Calculated properties

At the DD-PBE0 level, an interstitial O$_{2}$ molecule in amorphous In-Ga-Zn oxide (In:Ga:Zn = 4:1:1) (site by a void, relaxed structure for q = 0: triplet O$_{2}$, r(O–In) = 2.48 Å at one end, no O–metal bond at the other) (remark: a learned potential made the glass; not checked against measurements, and a related check on crystals missed; one site in one model; includes a lasting rearrangement of the glass) shows a (2−/0) transition level below the conduction band of 0.76 eV, a (−/0) acceptor level below the conduction band of 0.94 eV and a (2−/−) double acceptor level below the conduction band of 0.58 eV. According to r2SCAN ΔSCF on r2SCAN+rVV10 geometries, a C atom (in C2H6Al; bonded to 3 H and Al) of reacted AlMe2Cl (split into C2H6Al (on Al and F) and Cl (on Al)) on AlN(0001), with three F for every four top Al atoms (coverage 1.00 per nm²) (remark: its lab check passed, but had no case like this; the slab has an unscreened polarization field; the slab's own field lowers the top's lines by roughly 0.55 eV against the substrate's; other products may be lower) has a C 1s BE (vs. E$_{vac}$ of the adsorbate-free surface, one-point calibration to experiment) of 289.65 eV. At the ωB97M-V//ωB97X-D3(BJ) level, the gas-phase dissociative ionization e⁻ + BCl(AsH3) → BCl + AsH3⁺ + 2 e⁻ (remark: not checked against measurements; the neutral has a lower form) shows a thermochemical onset at 0 K of 9.74 eV. At the HSE06 on r2SCAN+rVV10 geometries level, layered hexagonal (held flat) Ga0.75Sc0.25N with compensating vacancies on 4.17% of the cation sites and compensating vacancies on 4.17% of the N sites (zero stress, one Ga$_{34}$Sc$_{12}$N$_{46}$ special quasirandom structure (SQS)) (remark: not checked against measurements) shows a total energy difference with respect to the wurtzite phase of 287.2 meV per formula unit.